Crystal	Space group	System	Functional	Remark	Result
reaction CCHCHCHCHCC* → CHCHCHC* + CHCC* on Al/Cu-terminated θ-CuAl₂(101)	-	-	harmonic transition-state theory on RPBE//rev-vdW-DF2	the surface itself rearranges; the barrier may be far too high, as the path may not begin at the reactant's lowest pose	base-10 logarithm of the forward reaction rate constant in s⁻¹ at 200 °C -4.8; base-10 logarithm of the forward reaction rate constant in s⁻¹ at 300 °C -1.8; base-10 logarithm of the forward reaction rate constant in s⁻¹ at 400 °C 0.4; log10 of the site-normalized backward rate constant in s⁻¹ at unit coverages, 300 °C 3.5
Sn-substituted InAs (F-43m, As-site dopant fraction 6.25%, dopant concentration 1.1×10²¹ cm⁻³)	-	ordered neutral dopants, r2SCAN+rVV10 lattice parameters of the pristine host, spin-orbit coupling neglected	HSE06 on r2SCAN geometries	not checked against measurements	energy shift of the top of the valence band on doping, with the cores of the host atoms lined up 0.318 eV; band-unfolding weight of the VBM state 81 %; Sn share of the VB edge 15 %; EC(doped) − EC(undoped) with the host cores aligned 0.195 eV; Bloch character retained by the conduction band edge 95 %; Sn contribution to the conduction band minimum 2.8 %
m-HfO₂(1̄11) surface with mixed hydroxylation, 2.3 bridging and 2.3 terminal OH per nm²	-	reaction O-H* + CoCp2 → O-Co(C5H5)* + CpH (first ligand exchange), slab model with a 1.31 nm² lateral cell	r2SCAN+rVV10	not checked against measurements	precursor-state adsorption energy before reaction (negative = bound) -1.02 eV; reaction energy at the most stable site found, from separated reactants to separated products -0.06 eV; reaction energy from separated reactants to adsorbed products, before desorption -0.15 eV
GaP	-	complex of a Zn atom occupying a Ga lattice site and an interstitial H atom, charge -1, spin 1/2, about Cs symmetry, nucleus: Zn with 4 P at 2.33 to 2.42 Å and 1 H at 2.44 Å, part of the defect, 3.89 Å from the atom with the most spin	HSE06	this charge is never the stable one; the isotropic part lacks core polarization	smallest-magnitude principal value of the ⁶⁷Zn hyperfine tensor 33.8 MHz; principal component of A(⁶⁷Zn) with the second-largest absolute value 34.6 MHz; zinc-67 hyperfine interaction along the principal axis of strongest coupling 40.6 MHz
C	Fd3̄m	Se at a substitutional site, charge +1, spin 1/2, about Cs symmetry, nucleus: C with 4 C at 1.52 to 1.56 Å, 2.46 Å from the atom with the most spin	HSE06	-	carbon-13 contact hyperfine coupling 41.7 MHz; ¹³C anisotropic hyperfine parameter b (A∥ = a + 2b) 0.79 MHz; net spin within the atom's Voronoi cell 0.024 electrons; net s-electron spin within the atom's projector augmented-wave sphere 0.005 electrons; PAW-sphere p spin population of the atom -0.001 electrons
wz-Al₀.₇₅Sc₀.₂₅N:Mg,Hf with 2.08% Mg and 2.08% Hf as percentages of all cation sites	-	σ = 0, Al₃₄Sc₁₂HfMgN₄₈ SQS (one configuration), homogeneous P reversal, wurtzite → h-BN-like → inverted wurtzite	r2SCAN+rVV10	not checked against measurements	transition-state energy for polarization switching, relative to the initial polar state 107.2 meV per formula unit; energy of the switched state referenced to the as-built state, dopants staying on the same sites 7.0 meV per formula unit; Ps = ΔP/2 along the c axis 114.9 μC cm⁻²
alpha-BeO	-	interstitial As atom, in the q = +3 charge state	r2SCAN + T-matrix	not checked against measurements; the defect's scattering is probably a little low; a charged defect's resonance can depend on the cell's size	frequency of the lowest phonon-scattering resonance, sharp or broad, determined from scattering phase shifts 4.4 THz
reaction [Co(C₂H₇O₇P₂)(H₂O)₄]²⁺ ⇌ [Co(C₂H₆O₇P₂)(H₂O)₄]⁺ + H⁺ in aqueous solution	-	ligand, in any protonation state: 1-hydroxyethane-1,1-diphosphonate	ωB97M-V/SMD//B3LYP-D4 with 12 explicit outer waters	this method missed its lab check; the method's mean absolute error on like measurements is 1.6 log units; a species may have a lower form	ionisation constant pKa at 25 °C -0.4; standard Gibbs energy of reaction (ΔrG°) at 25 °C -2.5 kJ mol⁻¹
gaseous HfCp2	-	name: bis(cyclopentadienyl)hafnium	binary-encounter-Bethe (BEB) theory on G0W0 levels//ωB97X-D3(BJ)	not checked against measurements; a ground state's spin is unsure	total electron-impact ionization cross section at 8 eV 1.68 Å²; total electron-impact ionization cross section at 10 eV 3.45 Å²; total electron-impact ionization cross section at 12 eV 5.65 Å²; total electron-impact ionization cross section at 15 eV 9.38 Å²; total electron-impact ionization cross section at 20 eV 15.7 Å²; total electron-impact ionization cross section at 30 eV 24.3 Å²
amorphous SiBCN network in which 8% of the atoms are hydrogen (simulation cell Si₂₈B₂₄N₅₄C₈H₁₀)	-	reaction B-N + CH3OH → B-OCH3 + H-N of one molecule with one B-N bond, at one representative 1.51 Å bond, attacked B coordinated to 2 N and 1 C, leaving N coordinated to 1 B and 2 Si at 124° and 140° to that bond	r2SCAN on r2SCAN+rVV10 geometries	the same calculation in r2SCAN+rVV10 missed its lab check on reaction energies; the glass is a bond-switching model; this glass's gap and easiest reactions may be those of defects; the attacked bond doesn't fully break	overall reaction energy from the free gas molecule and guest-free glass to the product (negative if downhill) 0.51 eV
Si DB backed by three Si atoms near the Si(001)/Al₂O₃ interface	-	0.5 Å into the Si from interface 2, the lower (001) face of Si against Al2O3, total charge 0, reaction: Si• + NH3 → Si-NH2 + H	r2SCAN+rVV10	one path at one site in one model; the bonds that change differ from those named; the end is hardly a minimum; the products have a lower arrangement; not checked against measurements	reverse reaction barrier 0.01 eV
Os	P6₃/mmc	Bi diffusing by the vacancy mechanism, substituting for Os, as a complex with a vacant Os site	PBEsol on r2SCAN geometries	the same calculation in r2SCAN missed its lab check on differences between solutes	Ea for diffusion, equilibrium cv 5.77 eV; diffusion activation energy at constant vacancy concentration 2.29 eV
SiH₂CH₃ on Si-terminated NiSi₂(111) with 9.5 Cl atoms per nm² preadsorbed	-	slab area 1.15 × 10⁻¹⁴ cm² per cell	rev-vdW-DF2	the surface itself rearranges; the layer rearranges into a higher form than its reference, and a lower one may exist	Bader net charge Q_ads 0.29 e; ΔΦ (after minus before adsorption) -0.38 eV; largest harmonic frequency of the adsorbed species 3070 cm-1
ferroelectric Pca2_1 Hf₀.₅Zr₀.₅O₂(001) film sandwiched between Mo(110) electrodes under short-circuit conditions	-	8 cation planes thick, ordered alloy, bcc Mo strained to fit the film, abrupt single-domain model, polarization counted from cubic fluorite, with 1/2 O removed and 1/2 F added for each outermost cation at its top interface, at the bottom electrode	LDA on r2SCAN+rVV10 geometries	the same calculation in r2SCAN+rVV10 missed its lab check; includes any change in the interface's bonding	change in the interfacial barrier EC − EF on ferroelectric switching (P away from minus toward the electrode) 0.05 eV
low-density amorphous InGaZnO₄ (5.24 g/cm³)	-	O atom (neighbours Ga at 1.85 Å (which has 4 O), Ga at 1.99 Å (5 O), In at 2.23 Å (6 O), In at 2.47 Å (5 O); 3.33 Å from the defect) at an O vacancy (charge +2; the missing O was bonded to 2 Ga and 1 Zn; nearest metals Zn at 2.3 Å, Ga at 2.5 Å, Ga at 2.7 Å, In at 3.3 Å and Ga at 3.8 Å)	r2SCAN with a full core hole	such values missed their lab check; a learned potential made the glass; includes a lasting rearrangement of the glass	O K-edge absorption onset shift relative to the same atom without the defect -0.38 eV; O K-edge XAS centroid shift vs. the same atom in the defect-free structure 0.35 eV
reaction Ni(dmap)* → Ni* + dmap* on Al/Ni-terminated NiAl(110) precovered with 5.3 Al(CH3) per nm²	-	0.94 nm² cell, dmap: 1-dimethylamino-2-propoxide	RPBE//rev-vdW-DF2	this method puts whole depositions too far uphill; an adsorbed state may be short-lived	ΔrE for separately adsorbed species -1.14 eV
α-Al₂O₃	-	complex of a Hf atom occupying an Al lattice site and the Al vacancy, charge -1, spin 1/2, about C1 symmetry, nucleus: Al with 6 O at 1.84 to 1.99 Å, 1.99 Å from the atom with the most spin	DD-PBE0 on HSE06 geometries	-	²⁷Al nuclear quadrupole coupling constant (NQCC) 5.13 MHz; net spin within the atom's Voronoi cell -0.006 electrons
the first transition state in the aqueous oxidation of the Ge-Ge bond of GeH(OH)2-GeH3 (a cluster model of germanium) by H2O2 with HF	-	3 further explicit waters, etchant at 1 mol/L, its parts already together, multistep oxidation; at this point: Ge-O forms and H transfer	ωB97M-V/SMD//B3LYP-D4	-	WBI(Ge–Ge_leaving) 0.94; IAO atomic charge at the Ge centre 1.00 e; IAO atomic charge on the departing Ge atom 0.34 e; Wiberg bond index of the forming Ge–O bond 0.17
amorphous indium gallium zinc oxide with an atomic ratio of In:Ga:Zn = 2:3:1	-	Ga atom (bonded to 4 O; 2.59 Å from the defect) at interstitial H (charge +1; as a hydroxyl; nearest metals Ga at 2.4 Å, Ga at 2.6 Å, In at 2.7 Å, Ga at 2.8 Å and Ga at 3.0 Å)	HSE06 on r2SCAN geometries	such values missed their lab check; a learned potential made the glass	⁷¹Ga quadrupolar coupling constant C_Q 20.6 MHz
amorphous indium gallium zinc oxide with an atomic ratio of In:Ga:Zn = 1:1:2	-	O atom (neighbours Zn at 1.89 Å (which has 4 O), Zn at 1.96 Å (4 O), In at 2.14 Å (5 O); 2.31 Å from the defect) at an O vacancy (charge +2; the missing O was bonded to 2 In and 2 Zn; nearest metals Zn at 2.3 Å, In at 2.3 Å, In at 2.3 Å, Zn at 2.8 Å and Zn at 3.2 Å)	r2SCAN ΔSCF	not checked against measurements; a learned potential made the glass; without the cell's charged background, about 0.2 eV higher per unit of positive charge	O 1s core-level binding energy shift relative to the O average in the defect-free film -0.16 eV
SiO₂(101) (α-cristobalite, 4.9 single silanols/nm²)	-	reaction Ga-O-H* + SiH3(NiPr2) → Ga-O-SiH3* + HNiPr2 (next cycle's ligand exchange; following O-H* + GaMe3 → O-GaMe2* + CH4 and then O-GaMe2* + H2O → O-GaMe(OH)* + CH4 and then O-GaMe(OH)* + H2O → O-Ga(OH)2* + CH4; the grafted Ga is bonded to one O and one OH of the surface), simulation box cross-sectional area: 1.63 nm2	transition-state theory on r2SCAN+rVV10	this method missed its lab check on barriers; a barrierless path may exist; the reference surface relaxed to a lower form; the starting fragment isn't quite the equation's	log10 of k in s⁻¹ for the step from an intermediate over the barrier at 100 °C 1.9; log10 of k in s⁻¹ for the step from an intermediate over the barrier at 200 °C 4.0; log10 of k in s⁻¹ for the step from an intermediate over the barrier at 300 °C 5.4; log10 of k in s⁻¹ for the step from an intermediate over the barrier at 400 °C 6.3
Bi₃SbTe₆	R3̄m	interstitial Ta atom, ordered phase of the alloy, optimal growth conditions for incorporation, Ta chemical potential -0.84 eV relative to its elemental reference	r2SCAN+rVV10 with HSE06 band edges	a lower state may be missing; not checked against measurements	defect formation energy of the +4 charge state for EF at the valence band edge 1.24 eV; defect formation energy of the +3 charge state for EF at the valence band edge 1.42 eV; defect formation energy of the +2 charge state for EF at the valence band edge 1.83 eV; defect formation energy of the +1 charge state for EF at the valence band edge 2.24 eV; E_form (EF at midgap) 2.47 eV
hydroxylated hexagonal La2O3(0001), with 10.0 OH per nm²	-	band of the O-H stretch of weakly hydrogen-bonded OH bonded to Hf and two La (one mode per cell) at the reacting site after the step O-H* + HfCl4 → O-HfCl3* + HCl, 1.2 nm² cell	PBEsol	not checked against measurements; one of several forms of this termination; the product may have lower forms	IR intensity per cell with the field normal to the surface 17 km/mol
La_Al defect near the interface between amorphous Al₂O₃ and the amorphous InGa₃Zn₂O₈ beneath it	-	0.4 Å into the amorphous InGa3Zn2O8 from interface 1, at a site bonded to 5 O, Fermi level at the VBM of amorphous InGa3Zn2O8, against double hcp La and fcc Al	HSE06	one site in one model; includes a wider rearrangement of the stack; not converged with the cell's size; a hybrid's energy for a metal is a doubtful reference; not checked against measurements	E_f (q = +2) -2.02 eV
ZnSe	-	interstitial H atom, -1 charge state, C_2v configuration	r2SCAN	the structure may be metastable in r2SCAN	average distance between the defect H and its 2 neighbouring Zn atoms in a supercell of 64 lattice sites sampled at a single k-point 1.741 Å; net spin magnetic moment 0 μB
cubic BN (F-43m) with C at 3.12% of the B positions and a dopant density of 2.7 × 10²¹ /cm³	-	without spin-orbit coupling, r2SCAN cell size and shape kept as before doping, periodically spaced neutral dopants, local point group 3m	LAK on r2SCAN geometries	not checked against measurements; the valence band edge is ill-defined	mean energy of the minority-spin C p level in the conduction band (above the valence band edge) 5.73 eV; bottom of the minority-spin C p level in the conduction band (above the valence band edge) 5.09 eV; top of the minority-spin C p level in the conduction band (above the valence band edge) 5.97 eV; filling of the minority-spin C p level in the conduction band 0.0 %; share on C of the minority-spin C p level in the conduction band 42 %
β-Si3N4	P63/m	C on Si's site, net spin 1 μB at charge +1 and 0 μB at charge 0	HISS	other motions may carry the capture; one vibration describes it poorly; from an extrapolated curve; such barriers missed their lab check, and real ones can be far lower	electron capture barrier from Marcus theory (initial charge state +1) 2.38 eV
polar Pca2₁ HfO₂ containing Nd on 6.25% of cation sites together with compensating O-site vacancies on 1.56% of O sites	-	-2% biaxially strained (111) film, disorder represented by a single Hf₃₀Nd₂O₆₃ SQS, concerted polarization flip, polar and spacer layers exchanging roles	r2SCAN+rVV10	this method missed its lab check; real films switch at far lower fields	intrinsic coercive field from the maximum slope of the switching path, forward 8.8 MV/cm; intrinsic Ec from the steepest slope of the path (backward) 9.7 MV/cm
amorphous indium gallium zinc oxide with an atomic ratio of In:Ga:Zn = 1:3:6	-	Zn atom (bonded to 4 O; to 5 O without the defect; 2.35 Å from the defect) at an O vacancy holding one H (charge +1; as H on metal; the missing O was bonded to 2 Ga and 2 Zn; nearest metals Zn at 1.8 Å, Ga at 1.9 Å, Ga at 2.4 Å, Zn at 2.4 Å and Ga at 3.5 Å)	HSE06 on r2SCAN geometries	such values missed their lab check; a learned potential made the glass	nuclear quadrupole coupling constant C_Q of ⁶⁷Zn -22.9 MHz
α-In₂Se₃-type In₂S₃ bilayer with AcBbA BcCaB stacking and the fourfold-coordinated cations of both layers next to the interface	-	biaxial strain ε = -4%, site order: bottom to top, uppercase = anion	HSE06-D3(BJ) on r2SCAN+rVV10 geometries	not checked against measurements; a layer's own planes slip at some shifts, so it may keep its form only by symmetry	electrostatic potential offset between vacuum plateaus (top minus bottom) 3.4 mV
wurtzite GaN	P63mc	Fe on Ga's site next to interstitial F, charge -1, spin 5/2, about Cs symmetry, nucleus: F with 1 Fe at 1.95 Å and 2 Ga at 1.99 Å, part of the defect, 1.95 Å from the atom with the most spin	DD-PBE0 on HSE06 geometries	-	a_iso(¹⁹F) 70.9 MHz; anisotropic hf coupling A_aniso of ¹⁹F (A∥ = A_iso + 2A_aniso) 28.1 MHz; net spin within the atom's Voronoi cell 0.072 electrons
CdTe	-	Zn atom occupying a Cd lattice site, Δμi = 0 for all elements, relative to the elemental phases	HSE06	not checked against measurements	E_form (EF at midgap) -0.06 eV; equilibrium charge state for a mid-gap Fermi level 0.00 e; defect formation energy of the 0 charge state for EF at the valence band edge -0.06 eV